First-principles data

Within HSE, a (110) slab of tetragonal Hf1 In3 Sc2 (space group No. 123) (film 6.7 angstroms in thickness) is found to have an electronic density of states near the Fermi level (within about 0.2 eV) of 0.635 states/eV per atom.
A (11-20) slab of trigonal Co1 Fe2 (space group No. 164) (film 7.9 angstroms in thickness) was studied in r²SCAN, where its electronic density of states near the Fermi level (within about 0.2 eV) equals 0.536 states/eV per atom, its spin polarization near E_F equals -51.67 % and its maximum site-projected spin moment equals 3.050 μ_B.
Within r²SCAN, a (001) slab of orthorhombic Ga6 Mn5 (space group No. 71) (film 11.8 angstroms in thickness) is found to have an electronic density of states near the Fermi level (within about 0.2 eV) of 0.505 states/eV per atom, a spin polarization near E_F of -31.59 % and a maximum site-projected spin moment of 3.991 μ_B.
The (001) surface of Sc4FeTe (space group C2/c) (5.1 Å film) was studied in r²SCAN, where its electronic density of states near the Fermi level (within about 0.2 eV) equals 1.063 states/eV per atom.
tetragonal Co4 Ni2 Ru1 (space group No. 107) was studied in OFR2, where its electronic density of states near the Fermi level (within about 0.2 eV) equals 1.173 states/eV per atom, its spin polarization near E_F equals -52.26 % and its maximum site-projected spin moment equals 1.756 μ_B.
Within r²SCAN, a (010) slab of monoclinic C1 N3 Nb2 Ti2 (space group No. 12) (film 4.6 angstroms in thickness) is found to have an electronic density of states near the Fermi level (within about 0.2 eV) of 0.538 states/eV per atom.
Within OFR2, Ir2CoPt (space group P4mm) is found to have an electronic density of states near the Fermi level (within about 0.2 eV) of 1.089 states/eV per atom, an average Fermi velocity of 3.885 10⁵ m/s, a spin polarization near E_F of -15.88 % and a maximum site-projected spin moment of 1.560 μ_B.
A (100) slab of tetragonal O1 Sc2 Sn2 Ti2 (space group No. 139) (film 10.3 angstroms in thickness) was studied in DFT-LDA, where its electronic density of states near the Fermi level (within about 0.2 eV) equals 1.077 states/eV per atom.
Within r²SCAN, a (101) slab of tetragonal O6 Sr3 Ti2 (space group No. 139) (film 3.8 angstroms in thickness) is found to have an electronic density of states near the Fermi level (within about 0.2 eV) of 1.143 states/eV per atom.
A (001) slab of orthorhombic Co5 Ga6 (space group No. 71) (film 6.0 angstroms in thickness) was studied in r²SCAN, where its electronic density of states near the Fermi level (within about 0.2 eV) equals 0.615 states/eV per atom.
The (010) surface of Y3RhPd2InSn2 (space group Amm2) (13.3 Å film) was studied in GGA-PBEsol (remark: doubtful), where its electronic density of states near the Fermi level (within about 0.2 eV) equals 0.486 states/eV per atom.
Within GGA-PBEsol, a (100) film of MnCo4Ni4 (about 11 Å thick (on the ordered crystal's own axes), with Fe for the outermost Ni) is found to have an electronic density of states near the Fermi level (within about 0.2 eV) of 1.274 states/eV per atom, a spin polarization near E_F of -46.00 % and a maximum site-projected spin moment of 2.926 μ_B.
The (111) surface of Ni6Zn2C (space group Fm-3m) (4.2 Å film) was studied in r²SCAN, where its electronic density of states near the Fermi level (within about 0.2 eV) equals 0.782 states/eV per atom.
The (10-10) surface of MgIr2Sn2 (space group P-3m1) (11.6 Å film) was studied in r²SCAN+SOC, where its electronic density of states near the Fermi level (within about 0.2 eV) equals 0.484 states/eV per atom.
HfTiTe4 (space group P2/m) was studied in rVV10, where its electronic density of states near the Fermi level (within about 0.2 eV) equals 0.413 states/eV per atom, its arithmetic mean of the Voigt and Reuss shear moduli equals 19.46 GPa, its E_Hill equals 48.47 GPa and its isotropic Poisson ratio (VRH) equals 0.246.
Within HSE, tetragonal Cu1 Sb2 U1 (space group No. 129) is found to have an electronic density of states near the Fermi level (within about 0.2 eV) of 0.369 states/eV per atom, a spin polarization near E_F of 51.52 % and a maximum site-projected spin moment of 2.216 μ_B.
rhombohedral Cu2 La1 Ni1 (space group No. 160) was studied in optB86b-vdW, where its electronic density of states near the Fermi level (within about 0.2 eV) equals 0.566 states/eV per atom and its average Fermi velocity equals 3.496 10⁵ m/s.
A (110) slab of cubic Co1 Rh1 Sn1 Zn1 (space group No. 216) (film 6.4 angstroms in thickness) was studied in GGA-PBEsol, where its electronic density of states near the Fermi level (within about 0.2 eV) equals 0.724 states/eV per atom and its maximum site-projected spin moment equals 0.815 μ_B.
Within GGA-PBEsol, the (100) surface of MgIrGe (space group P4/nmm) (6.1 Å film) is found to have an electronic density of states near the Fermi level (within about 0.2 eV) of 0.542 states/eV per atom.
Ir3Rh5 (space group P4/mmm) was studied in GGA-PBEsol, where its electronic density of states near the Fermi level (within about 0.2 eV) equals 1.083 states/eV per atom, its arithmetic mean of the Voigt and Reuss shear moduli equals 200.6 GPa, its E_Hill equals 499.8 GPa, its second-order elastic constant C11 equals 623.0 GPa, its second-order elastic constant C12 equals 143.3 GPa and its second-order elastic constant C13 equals 223.7 GPa.
The (010) surface of ScZrZn2 (space group Cmcm) (4.7 Å film) was studied in DFT-LDA, where its electronic density of states near the Fermi level (within about 0.2 eV) equals 1.516 states/eV per atom.
Within HISS, a (010) slab of orthorhombic Co1 Nb1 P1 (space group No. 62) (film 5.4 angstroms in thickness) is found to have an electronic density of states near the Fermi level (within about 0.2 eV) of 0.416 states/eV per atom.
Within DFT-LDA, a (100) slab of monoclinic Ca2 F8 Rh1 (space group No. 12) (film 9.0 angstroms in thickness) is found to have an electronic density of states near the Fermi level (within about 0.2 eV) of 0.490 states/eV per atom and a spin polarization near E_F of -98.20 %.
A (001) slab of orthorhombic In1 Pt4 (space group No. 74) (film 6.9 angstroms in thickness) was studied in HSE, where its electronic density of states near the Fermi level (within about 0.2 eV) equals 0.632 states/eV per atom.